Q: What does DFT (LDA) give for B3-type BeO with Zn at 33.3% cation-site occupancy (stress-free, one quasi-random Be32Zn16O48 cell) (remark: not checked against measurements)?
A: The lattice constant a is 4.003 Å.

Q: What does DFT-HSE06 give for Pca2₁ HfO2 with 18.8% Eu on cation sites, compensated by vacancies on 4.69% of O sites (stress-free, one quasi-random Hf26Eu6O61 cell) (remark: not checked against measurements; the polar phase is strongly distorted; a more distorted form of the stress-free polar phase is lower)?
A: The lattice constant a is 5.249 Å, the lattice constant b is 5.144 Å and the lattice constant c is 5.170 Å.

Task: estimate the DFT (LDA) result for perovskite BaTiO3 with 1 Sc for Ti and 1 interstitial H in 8 formula units (lowest arrangement found, stress-free, space group P1, pseudocubic axes a ≤ b ≤ c) (remark: not checked against measurements).
Answer: lattice constant a 3.948 Å, lattice constant b 3.985 Å, lattice constant c 4.007 Å, volume per formula unit 63.04 Å³, mean bond angle at the anions that join octahedra 173.9 degrees and largest deviation of a cell angle from 90° 0.4 degrees

Task: estimate the r2SCAN+rVV10 result for zinc blende GaN co-doped with 8.33% Sr and 8.33% Si on the cation sites (stress-free, one quasi-random Ga40Sr4Si4N48 cell) (remark: not checked against measurements).
Answer: lattice constant a 4.543 Å

Task: estimate the DFT-PBEsol result for perovskite CaTiO3 with 2 Gd for Ca and 1 Ca vacancy in 8 formula units (lowest arrangement found, stress-free, space group Pm, pseudocubic axes a ≤ b ≤ c) (remark: not checked against measurements).
Answer: lattice constant a 3.795 Å, lattice constant b 3.799 Å, lattice constant c 3.817 Å and volume per formula unit 55.02 Å³

Q: What does r2SCAN+rVV10 give for B1 MgO with 2 substitutional Cd on the Mg sublattice per 16-formula-unit supercell (one quasi-random cell, stress-free, space group Fmmm, pseudocubic axes a ≤ b ≤ c) (remark: not checked against measurements)?
A: The lattice constant a is 4.268 Å, the lattice constant b is 4.268 Å, the lattice constant c is 4.269 Å, the volume per formula unit is 19.44 Å³ and the largest deviation of a cell angle from 90° is 0.2 degrees.

Q: What does DFT (LDA) give for B3-type ZnS with Mg at 33.3% cation-site occupancy (stress-free, one quasi-random Zn32Mg16S48 cell) (remark: not checked against measurements)?
A: The lattice constant a is 5.395 Å.

Q: What does r2SCAN+rVV10 give for Ruddlesden-Popper-type Ba4Zr3O10 ((001) film at +2% biaxial strain, space group Cmce, the ideal Ruddlesden-Popper cell's axes a ≤ b) (remark: not checked against measurements)?
A: The lattice constant a is 4.277 Å, the lattice constant b is 4.277 Å, the lattice constant c is 29.810 Å, the volume per formula unit is 272.63 Å³ and the mean bond angle at the anions that join octahedra is 177.1 degrees.

Q: What does DFT-r2SCAN give for zinc blende AlN co-doped with 4.17% Be and 4.17% Ti on the cation sites (stress-free, one quasi-random Al44Be2Ti2N48 cell) (remark: not checked against measurements)?
A: The lattice constant a is 4.367 Å.

Task: estimate the DFT-r2SCAN result for Pca2₁ HfO2 with 6.25% Tb on cation sites, compensated by vacancies on 1.56% of O sites (stress-free, one quasi-random Hf30Tb2O63 cell) (remark: not checked against measurements).
Answer: lattice constant a 5.266 Å, lattice constant b 5.048 Å and lattice constant c 5.091 Å

Q: What does r2SCAN+rVV10 give for zinc blende GaN co-doped with 8.33% Be and 8.33% Ti on the cation sites (stress-free, one quasi-random Ga40Be4Ti4N48 cell) (remark: not checked against measurements)?
A: The lattice constant a is 4.458 Å.

Q: What does DFT (LDA) give for GaN, layered hexagonal, buckling suppressed by constraint, cation-site dopants Zn (16.7%) and Hf (16.7%) (clamped to the wurtzite phase's (0001) plane at +2% biaxial strain, one quasi-random Ga32Zn8Hf8N48 cell) (remark: not checked against measurements)?
A: The lattice constant a is 3.294 Å and the lattice constant c is 4.782 Å.

Q: What does r2SCAN+rVV10 give for Pca2₁ HfO2 with 12.5% Gd on cation sites and 6.25% F on anion sites (stress-free, one quasi-random Hf28Gd4O60F4 cell) (remark: not checked against measurements)?
A: The lattice constant a is 5.269 Å, the lattice constant b is 5.074 Å and the lattice constant c is 5.112 Å.

Task: estimate the DFT (LDA) result for Pca2₁ HfO2 with Sc on 6.25% and V on 6.25% of the cation sites (stress-free, one quasi-random Hf28Sc2V2O64 cell) (remark: not checked against measurements).
Answer: lattice constant a 5.165 Å, lattice constant b 4.947 Å and lattice constant c 4.979 Å

Q: What does DFT-PBEsol give for GaN, layered hexagonal, buckling suppressed by constraint, cation-site dopants Zn (16.7%) and Zr (16.7%) (clamped to the wurtzite phase's (0001) plane at +2% biaxial strain, one quasi-random Ga32Zn8Zr8N48 cell) (remark: not checked against measurements)?
A: The lattice constant a is 3.333 Å and the lattice constant c is 4.841 Å.

Task: estimate the DFT-r2SCAN result for Se-substituted polar orthorhombic HfO2 (Pca2_1) with Se on 3.12% of the anion sites (stress-free, Hf32O62Se2 cell) (remark: not checked against measurements).
Answer: lattice constant a 5.285 Å, lattice constant b 5.079 Å and lattice constant c 5.085 Å

Q: What does r2SCAN+rVV10 give for zinc blende AlN with Mg on 8.33% of the cation sites and Ge on 8.33% of the cation sites (stress-free, one quasi-random Al40Mg4Ge4N48 cell) (remark: not checked against measurements)?
A: The lattice constant a is 4.395 Å.

Q: What does DFT (LDA) give for GaN, layered hexagonal, buckling suppressed by constraint, cation-site dopants Mg (16.7%) and Zr (16.7%) (clamped to the wurtzite phase's (0001) plane at -2% biaxial strain, one quasi-random Ga32Mg8Zr8N48 cell) (remark: not checked against measurements)?
A: The lattice constant a is 3.195 Å and the lattice constant c is 5.057 Å.

Measurements on CoAl (β, Pm-3m) at ambient pressure find a = 2.854 Å.
Task: estimate the DFT-PBEsol result for cobalt monoaluminide (space group Pm-3m) (under a constant hydrostatic tension of 2 GPa).
Answer: lattice constant a 2.834 Å

Task: estimate the DFT-PBEsol result for B1-phase Zn0.67Mg0.33O with Ti occupying 4.17% of the cation sites and 4.17% of the cation sites vacant for charge compensation (stress-free, one quasi-random Zn28Mg16Ti2O48 cell) (remark: not checked against measurements).
Answer: lattice constant a 4.247 Å

Task: estimate the r2SCAN+rVV10 result for cubic (zinc blende) AlN with 2.08% cation substitution by Hf and 2.08% anion substitution by C (stress-free, one quasi-random Al47HfCN47 cell) (remark: not checked against measurements).
Answer: lattice constant a 4.382 Å

Q: What does r2SCAN+rVV10 give for perovskite SrTiO3 with 6 Pb for Sr in 8 formula units (one quasi-random cell, stress-free, space group P4mm, pseudocubic axes a ≤ b ≤ c) (remark: not checked against measurements)?
A: The lattice constant a is 3.892 Å, the lattice constant b is 3.892 Å, the lattice constant c is 4.081 Å, the volume per formula unit is 61.82 Å³ and the mean bond angle at the anions that join octahedra is 168.5 degrees.

Q: What does r2SCAN+rVV10 give for Ce-doped polar orthorhombic HfO2 (Pca2₁) with Ce on 12.5% of cation sites ((001) film at -2% biaxial strain, one quasi-random Hf28Ce4O64 cell) (remark: not checked against measurements)?
A: The lattice constant a is 5.167 Å, the lattice constant b is 4.971 Å and the lattice constant c is 5.179 Å.